First-principles data

c-hafnium(IV) oxide
functional: DFT (PBEsol)
energy relative to the P21/c phase: 58.79 meV per atom

tetragonal disilver telluride (Ag2Te) (space group No. 139)
functional: DFT (PBEsol)
energy relative to the P21/c phase: 71.55 meV per atom

hexagonal NaSb (space group No. 194)
functional: AM05
remark: doubtful: it includes the strain energy of another functional's geometry
energy relative to the P21/c phase: 681.8 meV per atom

MoO3-II (space group P21/m)
functional: rev-vdW-DF2
energy relative to the P21/c phase: 28.49 meV per atom